Calculated properties

At the PBE0 level, S(O)-Cu(i) in baddeleyite-type HfO2 (remark: a level of S_O–Cu_i may be missing) shows a binding energy (positive if they attract) (S_O(+2) + Cu_i(+2) → S_O–Cu_i(+4)) of -0.54 eV, a binding energy (positive if they attract) (S_O(0) + Cu_i(+2) → S_O–Cu_i(+2)) of 0.50 eV, a binding energy (positive if they attract) (S_O(0) + Cu_i(+1) → S_O–Cu_i(+1)) of 0.79 eV and a binding energy (positive if they attract) (S_O(0) + Cu_i(-1) → S_O–Cu_i(-1)) of 0.96 eV.

At the PBE0 level, La(Zr)-H(i) in monoclinic ZrO2 [P21/c] (remark: the host may rearrange around La_Zr–H_i(+2); the host may rearrange around La_Zr(+1)) shows a binding energy (positive if they attract) (La_Zr(+1) + H_i(+1) → La_Zr–H_i(+2)) of 0.13 eV.

At the PBE0 level, Hf on Al's site next to N on O's site in theta-Al2O3 [C2/m] (remark: the host may rearrange around Hf_Al–N_O(+3)) shows a binding energy (positive if they attract) (Hf_Al(+1) + N_O(+2) → Hf_Al–N_O(+3)) of -1.18 eV.

According to DFT-HSE06, Ge(Si)-K(i) in α-quartz SiO2 [P3221] has a binding energy (positive if they attract) (between neutral defects) of 1.69 eV.